Computed values

We ran PBEsol+SOC on YAu2Si2 (I4/mmm) and found that its phonon-limited resistivity at 300 K is 19 μΩ cm.
We ran PBEsol+SOC on Ni2ZrSn (Fm-3m) and found that its phonon-limited resistivity at 300 K is 57 μΩ cm.
When SrCo2Al9 (No. 191) is calculated with r2SCAN meta-GGA, the phonon-limited resistivity at 300 K is 12 μΩ cm.
When TmNiGe3 (No. 65) is calculated with r2SCAN meta-GGA, the phonon-limited resistivity at 300 K is 30 μΩ cm.
We ran PBEsol+SOC on CaLaSn2 (No. 38) and found that its phonon-limited resistivity at 300 K is 72 μΩ cm.
We ran PBEsol+SOC on ThPd2Ge2 (No. 139) and found that its phonon-limited resistivity at 300 K is 23 μΩ cm.
We ran r2SCAN meta-GGA on V3C2 (No. 167) and found that its phonon-limited resistivity at 300 K is 54 μΩ cm.
When L12 YPt3 (No. 221) is calculated with PBEsol+SOC, the phonon-limited resistivity at 300 K is 17 μΩ cm.